Computed values

Within PBEsol, D019 WIr3(10-11) surface (12.9 Å thick film) is found to have a DOS near EF (about ±0.2 eV) of 0.802 states/eV per atom.
Within PBEsol, PtCo2NiIrAl5 (Cm) is found to have a volume per atom of 12 Å³/atom.
Within r2SCAN, Sn-site Cu (Cu_Sn) in ilmenite-type zinc metastannate (1 in every 8 substituted) is found to have an energy of substitution of 5.1 eV.
A neutral Li-on-Hf antisite defect (Li_Hf) in Cs2Li2HfSe4 (C222) (calculated in a cell of 36 atoms) was studied in DD-RSH-CAM (remark: doubtful), where its theoretical widest band gap in the vicinity of the Fermi level equals 2.055 eV and its theoretical energy gap between occupied and unoccupied states equals 2.055 eV.
Within HSE06, In-site Au (Au_In) (site 2 of 2) in gamma-indium monoselenide (1 in every 14 substituted) (remark: doubtful: it includes the strain energy of another functional's geometry) is found to have an energy of substitution of 2.1 eV.
Mn5Fe2Ni3 (P4/mmm) was studied in PBEsol, where its bulk modulus B0 equals 190 GPa.
Within r2SCAN, Cs2PdH4(100) surface (P4_2/mnm) (9.2 Å thick film) is found to have a theoretical band-gap energy of 3.1 eV.
Within HSE06, the (010) surface of InGaAl3As5 (Cm) (4.1 Å film) is found to have a theoretical Eg (direct) of 2.626 eV.
Within SOGGA, neutral H at an interstitial site (H_i) in Pd9Cu2Zn (P4/mmm) (calculated in a cell of 48 atoms) is found to have a DOS near EF (about ±0.4 eV) of 0.915 states/eV per atom.
Mn4GeS8(001) surface (F-43m) (4.6 Å thick film) was studied in HSE06 (remark: doubtful), where its EA equals 5.5 eV.
Within r2SCAN+SOC, a neutral Ge vacancy (V_Ge) (4-fold site) in Ba2Pd4AuGe3 (P-4m2) (calculated in a cell of 30 atoms) is found to have a DOS near EF (about ±0.4 eV) of 0.451 states/eV per atom.
Within HSE06, a neutral Zn vacancy (4-fold site) in Sr2Zn3Ga5 (P-4m2) (30-atom cell) is found to have a DOS near EF (about ±0.4 eV) of 0.292 states/eV per atom.